We ran vdW-DF2 on MoF6/Ru(0001), clean surface (molecular adsorbate, areal density 0.99 nm⁻²) (remark: at best metastable, as a reacted form is lower in r2SCAN+rVV10) and found that its shortest bond from adsorbate Mo to surface Ru is 2.57 Å.